Computed values

Calculations on an O atom (in C3H8AlO2; bonded to C and Al; accepting 2 H bonds from O) of the adsorbed product of the step O-AlMe(OiPr)* + H2O → O-Al(OH)(OiPr)* + CH4 (earlier: AlMe2(OiPr) monomer binds at O-H and loses Me as CH4) on hydroxylated (0001) slab of hexagonal La2O3 (OH coverage: 10.0 nm⁻²) (coverage 0.83 × 10¹⁴ cm⁻²) with r²SCAN+rVV10 (remark: one of several forms of this termination; the surface is metastable, as it has a lower form; the product may have lower forms) yield an O–C bond length of 1.43 Å, an O–Al bond length of 1.77 Å, a minimum H···A hydrogen-bond distance with this atom as acceptor A and O as donor of 2.13 Å and a z coordinate relative to the highest non-hydrogen atom of the slab without adsorbate of 1.3 Å.

Calculations on Si-site Mn at the symmetric tilt grain boundary with (114) boundary plane and [1-10] tilt axis in C11b MoSi2 (one impurity atom per 0.81 nm²) with RPBE (remark: not checked against measurements) yield an E_seg at the most stable segregation site, relative to a substitutional site in bulk MoSi2 (negative if bound) of -1.88 eV.

Calculations on boron ingress at the (100) face of molybdenum (B areal density 1.3 nm⁻², initial state: most stable surface site, final state: most stable subsurface site no deeper than 2.15 Å) with BEEF-vdW on rescaled rev-vdW-DF2 geometries (remark: not checked against measurements; the saddle leads to a state with a displaced host atom) yield an overall activation energy (no ZPE) of 2.12 eV.

Calculations on F on O's site next to Zr on Hf's site in monoclinic HfO2 [P21/c] (charge -1, on the O site with 3 Hf at 2.04 to 2.14 Å, atom: Zr with 6 O at 2.10 to 2.30 Å and 1 F at 2.26 Å, part of the defect) with DFT-r2SCAN yield a net Bader charge on Zr in the ground state of 2.21 e.

Calculations on a Ga atom (bonded to 5 O at 1.85 to 2.04 Å) in amorphous In-Ga-O with In:Ga = 1:5 (non-defective cell, melt-quench realization 3) with DFT-r2SCAN (remark: such values missed their lab check; a learned potential made the glass) yield a ⁷¹Ga NMR quadrupolar coupling parameter C_Q of 12.1 MHz and a quadrupole asymmetry parameter η of 0.89.

Calculations on TiCl4 on Al-terminated Al3Ti(110) with 3.6 preadsorbed CH3CH(CH2)CH3 per nm² (periodic surface cell of 1.4 square nanometres) with rev-vdW-DF2 yield a longest titanium-chlorine bond length in the adsorbate of 2.22 Å.

With optB88-vdW on rev-vdW-DF2 geometries, we obtain for an ordered monolayer of the phosphonic acid C18H39O3P (R-PO(OH)2 → RPO3H* + ½ H2, R = octadecyl) on bare Rh(111) (4.02 molecules per nm², 1 per cell) (remark: not checked against measurements; noisy by about 0.05 eV) a Φ_bare of 5.46 eV.

With HSE06 ΔSCF, we obtain for an added N atom (bonded to 1 O at 1.54 Å, 1 Al at 1.89 Å, 1 Ga at 2.04 Å and 1 In at 2.25 Å; 0.1 Å into the amorphous In3GaZn2O8 from the interface) at an O vacancy with added N (charge +1; 0.1 Å into the amorphous In3GaZn2O8 from the interface) in a stack of non-crystalline Al2O3 layer over a non-crystalline In3GaZn2O8 underlayer (remark: atoms' shifts narrowly missed their lab check; one small model of the interface) a N 1s core-level binding energy referenced to the a-In3GaZn2O8 VBM (calibrated against one experimental line) of 397.14 eV.

With HSE06-D3//r²SCAN+rVV10, we obtain for the HBr/InAs(110) adsorption system with a bare substrate (molecular adsorbate, areal density 0.64 nm⁻²) (remark: the same calculation in r2SCAN+rVV10 missed its lab check; at best metastable, as a reacted form is lower in r2SCAN+rVV10) an adsorption energy E_ads (negative = exothermic) of -0.46 eV.

Calculations on one HF molecule in SiO2 with an amorphous structure (at one cell's bottleneck, in a ring of 9 Si and 9 O atoms, centred 2.34 Å from the nearest atom of the undisturbed glass, closest contact H to O 1.68 Å) with r²SCAN+rVV10 (remark: not checked against measurements; a learned potential made the glass) yield an activation energy for permeation, from the gas phase to the top of the easiest path through the glass of -0.03 eV, an activation energy for diffusion, from the most stable site to the top of the easiest path through the glass of 0.46 eV and a zero-point vibrational energy correction to the permeation barrier height of 0.08 eV.

With DFT-r2SCAN, we obtain for an O vacancy with added N near the interface of amorphous ZrO2 on amorphous Al2O3 (0.1 Å into the amorphous Al2O3 from interface 1) (remark: one site in one model; includes a wider rearrangement of the stack; not checked against measurements) an energy gain on capture of a free N atom (positive if bound) without change of the charge state -1 of 8.90 eV.

With DFT-r2SCAN, we obtain for a S dopant on an O site in HfZrO4 [Pc, #7] (polar orthorhombic phase, Hf and Zr in alternate (001) planes, charge +2, at a 3-fold site of O, C1 symmetry, atom: the defect's S, with 1 O, 2 Hf and 2 Zr as neighbours) a largest eigenvalue of the on-site force-constant matrix (all other atoms held fixed) of 31.3 eV/Å², an intermediate principal value of the onsite force-constant tensor Φ_ii (all other atoms clamped) of 19.5 eV/Å² and a lowest eigenvalue of the single-atom Hessian (all other atoms frozen) of 11.2 eV/Å².

With PBEsol on r²SCAN geometries, we obtain for Pd at an Zr site in a-Cu50Zr50 (averaged over sites) (remark: not checked against measurements; a learned potential made the glass; only 1 site gave a value) an E_sub (vs. bulk Pd and bulk Zr) of -0.58 eV.

With PBEsol on r²SCAN geometries, we obtain for a Bi dopant on a vanadium site in V2N [P-31m, #162] (remark: not checked against measurements) a Bi impurity formation energy, referenced to bulk Bi and bulk V of 6.51 eV.

With LAK on r²SCAN geometries, we obtain for an O atom (bonded to 1 In and 2 Ga; to 2 In and 2 Ga without the defect; 3.40 Å from the defect) at an O vacancy (charge +2; the missing O was bonded to 3 Ga; nearest metals Ga at 2.4 Å, Ga at 2.7 Å, Ga at 2.9 Å, Ga at 3.3 Å and Ga at 3.5 Å) in amorphous In-Ga-Zn oxide (In:Ga:Zn = 1:4:1) (remark: such values missed their lab check; a learned potential made the glass) a ¹⁷O quadrupole coupling C_Q (eQV_zz/h) of 4.29 MHz.

Calculations on the reaction Ni(CH2CHCH2)(Cp)* → Ni(Cp)* + CH2CHCH2* on Ni-terminated δ-Ni2Si(100) (axes b < a < c) precovered with 5.7 CH3 per nm² (1.05 nm² cell) with rev-vdW-DF2 (remark: the layer rearranges into a higher form than its reference, and a lower one may exist) yield a Ni-C bond length in the transition state (breaking bond) of 2.16 Å, an absolute value of the transition-state imaginary frequency, frozen slab of 97 1/cm, a net adsorbate charge at the transition state from Bader analysis of -0.27 e and a zero-point energy correction to the forward activation energy of -0.05 eV.

Calculations on 2H-WSe2 (P63/mmc) with F on 6.25% of the Se sites (2.0×10²¹ cm⁻³) (bulk layered crystal, periodic array of neutral dopants, at the undoped r2SCAN+rVV10 lattice, site symmetry m, no spin-orbit coupling) with r²SCAN on r²SCAN+rVV10 geometries (remark: not checked against measurements; another form is close in energy, and other methods may prefer it; other states lie between the host-like edges) yield a computed doped-minus-undoped band gap difference using the host-like band edges of 0.044 eV.

Calculations on the band of the Mo-O stretch of O bonded to Mo (the higher in wavenumber of 2 such; one mode per cell) at the reacting site after the step S-H* + MoO2Cl2 → S-MoO2Cl* + HCl on ZnS(110) (B3 structure) with a partially dissociated H2S layer (1:1 with surface Zn, one-third present as SH + H) (slab model with a cell area of 1.2 nm²) with rev-vdW-DF2 (remark: the product may have lower forms) yield an average bond length for the stretching mode of 1.697 Å.

Calculations on a Zn atom (bonded to 4 O; 3.97 Å from the defect) at interstitial H (charge -1; as H on metal; nearest metals Zn at 1.7 Å, In at 1.9 Å, Zn at 2.2 Å, In at 2.5 Å and Zn at 2.9 Å) in amorphous In-Zn oxide (In:Zn = 1:3) with DFT-r2SCAN (remark: not checked against measurements; a learned potential made the glass; usually not the lowest form at this charge; without the cell's charged background, about 0.2 eV higher per unit of positive charge; with the core hole its sign may differ) yield an initial-state Zn 1s core-level binding energy shift relative to the Zn average in the defect-free film of 0.01 eV and a change in the atom's initial-state Zn 1s binding energy on introducing the defect of -0.16 eV.

Calculations on the etch step (*N)2(*NH)SiCl + Cl2(g) → (*N)(*NH)SiCl2 + *NCl (Cl2 breaking the Si-N back bond (to *N)) on β-Si3N4(0001) with NH2 and NH coverages of 6.0 and 6.0 nm⁻² (lateral cell size: 1.50 nm²) with HSE06-D3(BJ)//r²SCAN+rVV10 (remark: not checked against measurements) yield an E_ads of the reactant (negative if bound) of -0.56 eV, a product energy minus the sum of the isolated reactant energies of 3.00 eV and a reaction energy from separated reactants to product at the most favorable site found of 2.45 eV.

Calculations on the intermediate in the aqueous oxidation of the Si-H bond of SiH(GeH3)(OH)-H (a cluster model of SiGe) by H2O2 (3 further explicit waters, etchant at 1 mol/L, multistep oxidation; at this point: adduct) with B3LYP-D4/C-PCM yield a Si–H distance to the leaving group of 1.489 Å.

With ωB97M-V/C-PCM//B3LYP-D4, we obtain for HCl + Ti(OH)3(NHTiF3) → TiF3Cl + Ti(OH)3(NH2) (in water) (non-ionized species at 1 mol·L⁻¹ in pure water, solvent not modeled explicitly) (remark: checked against only a few measurements) a Δ_rG(25 °C) of -72.1 kJ mol⁻¹.

With DFT-PBEsol, we obtain for a single W adatom on Cu(111) with Ni in a quarter of its top layer (remark: the same calculation in r2SCAN+rVV10 missed its lab check on metal adatoms; the added element's arrangement is assumed) an E_b of the adatom relative to the free atom (negative = bound) of -4.453 eV.

Calculations on an ordered alloy with Ir on 1 of 16 Ru sites in Ru [P63/mmc] (neutral Ru15Ir cell of symmetry P-6m2, in tension along [0001], other stresses relaxed) with RPBE yield a true tensile stress at 1% strain of 5.16 GPa, a true tensile stress at 2.5% strain of 12.4 GPa, a true tensile stress at 5% strain of 23.4 GPa, a true tensile stress at 7.5% strain of 32.5 GPa, a true tensile stress at 8.8% strain of 36.2 GPa and a true tensile stress at 10% strain of 38.6 GPa.

Calculations on Si–Si bond cleavage by water in the Si cluster model SiH(SiH3)2-SiH3 in the aqueous phase (1 M etchant, no further explicit water, direct path not via an adduct) with PBE0-D3(BJ)/SMD//B3LYP-D4 (remark: this method missed its lab check) yield a ΔG‡ at 25 °C (maximum rise in G from the reactants or any prior minimum) of 180.5 kJ mol⁻¹ and a decadic logarithm of the Eyring–Polanyi rate per bond in s⁻¹ at 25 °C in neat water of -18.8.

With rev-vdW-DF2, we obtain for the reaction Hf(NH2)Br2* → Hf(NH2)Br* + Br* on Hf/N-terminated HfN(100) (remark: this method missed its lab check) an activation barrier relative to the adsorbed reactant of 0.19 eV.

With r²SCAN+rVV10, we obtain for a gain peak (mostly the antisymmetric C-H stretch of CH3 bonded to N) in the infrared difference spectrum (after less before, reacting groups only, field normal to the surface, 20 cm-1 line width) of the step SiMe3(NMe2) → SiMe3* + NMe2* on adsorbate-free β-Ga2O3(010) surface (slab model with a cell area of 1.4 nm²) (remark: not checked against measurements; the product may have lower forms) an IR band strength gained per cell, quoted for a single line with the same peak height of 4.1 km/mol.

With a mean-field microkinetic model on r²SCAN+rVV10//rev-vdW-DF2 (worse than guessing on published processes), we obtain for three-reactant thermal ALD of tungsten on the W(110) facet, with a WBr5 dose, then an O2 dose, then a H2 dose (doses: 10 Pa for 2 s then 100 Pa for 10 s then 100 Pa for 10 s, with 5 s purges) (remark: this model missed its lab check; saturation is unsure, as dense layers rebuild the surface; no growth of W, with solid W17O47 favoured; that may be false, as this functional puts deposition too far uphill) a net GPC (W, 100 °C) of 0.00 atoms/nm², a net GPC (W, 200 °C) of 0.00 atoms/nm², a net GPC (W, 300 °C) of 0.00 atoms/nm² and a net GPC (W, 400 °C) of 0.00 atoms/nm².

Calculations on vacancy-mediated Ta diffusion on the Ti sublattice in alpha-Ti [P63/mmc, #194] (path: the lowest for long-range travel) with DFT-PBEsol (remark: a rival form or path lies close; this method missed its lab check) yield a migration barrier at a hydrostatic volumetric strain of -1.5% of 0.448 eV, a migration barrier at a hydrostatic volumetric strain of +1.5% of 0.514 eV, an E_m at -2% biaxial (001) in-plane strain of 0.411 eV, an E_m at +2% biaxial (001) in-plane strain of 0.530 eV, a migration energy at -1% strain under uniaxial stress along [100], most favorable orientation of 0.451 eV and a migration energy at +1% strain under uniaxial stress along [100], most favorable orientation of 0.484 eV.

Calculations on the band of the Mo-O stretch of O bonded to Mo (one mode per cell) at the reacting site after the step MoO2Cl2 → MoO2Cl* + Cl* on clean GaN(10-10) (slab model with a cell area of 1.0 nm²) with DFT-PBEsol (remark: the product may have lower forms) yield a harmonic frequency of 1019 1/cm.

Calculations on a P dopant on a Si site in sinoite (Si2N2O) (total magnetization (μB): 0 for q = +1, 1 for q = 0) with HSE06 + one-dimensional multiphonon theory (remark: one charge is never the lowest (negative U); from an extrapolated curve; other routes probably dominate; such values missed their lab check badly, and real capture can be far faster) yield a direct NMP electron capture cross section, 300 K, charge state +1 of 4.1e-15 cm², a direct NMP electron capture cross section, 150 K, charge state +1 of 1.7e-15 cm², a direct NMP electron capture cross section, 450 K, charge state +1 of 8.4e-15 cm², a C_n (300 K, direct multiphonon capture, defect charge q = +1 before capture) of 7e-08 cm³/s and a thermal activation energy of σ_n near 300 K, electron capture at q = +1 of 0.05 eV.

Calculations on an O atom (neighbours Ga at 1.87 Å (which has 5 O), Ga at 2.06 Å (5 O), In at 2.24 Å (5 O), In at 2.51 Å (6 O)) in amorphous In-Ga-O with In:Ga = 1:2 (no defects, quench #5, broadening = 1 eV, energy calibrated to expt. ZnO peak) with r²SCAN with a full core hole (remark: not checked against measurements; a learned potential made the glass) yield a cross section at the 1st of 3 maxima in the O K-edge NEXAFS spectrum of 0.91 Mb, an O K-edge XANES peak height (absolute cross section, 2nd of 3 peaks) of 1.25 Mb and an absolute height of the 3rd of 3 oxygen K-edge absorption peaks of 0.94 Mb.